First-principles data

crystal & space group & experiment & method & remark & formation energy from the elements [eV/atom] \\
\hline
HfAl2ZnO6 & P-3m1 & - & optB88-vdW & doubtful: it includes the strain energy of another functional's geometry & -3.03 \\
HgPb2S2Se & P3m1 & - & PBEsol & - & -0.39 \\
Hf2LaKO6 & Amm2 & - & PBE & - & -3.33 \\
In2ScBN4 & P3m1 & - & PBE & doubtful: it includes the strain energy of another functional's geometry & -0.38 \\
Sn2Cu3Pd3 & R-3m & - & MACE-MPA-0 (machine-learned potential) & - & -0.27 \\
zirconium(IV) selenide (ZrSe2) & P42/nmc & - & LDA & doubtful: it includes the strain energy of another functional's geometry & -1.12 \\
Pb2ZrTiO6 & Amm2 & - & revPBE & doubtful: it includes the strain energy of another functional's geometry & -2.23 \\
NaLaSn2O6 & P4/mmm & - & PBE+D3 & doubtful: it includes the strain energy of another functional's geometry & -2.08 \\
HfWS4 & P-4m2 & - & rev-vdW-DF2 & doubtful: it includes the strain energy of another functional's geometry & -0.76 \\
Ga6N5P & P3m1 & - & PBE+D4 & doubtful: it includes the strain energy of another functional's geometry & -0.47 \\
cobalt monosilicide (CoSi) & P4/mmm & CoSi (P213): formation enthalpy -100 kJ/mol (298 K) & WC & doubtful: it includes the strain energy of another functional's geometry & -0.49 \\
Hg4SSeTe2 & Pm & - & PBE+D3(BJ) & - & -0.11 \\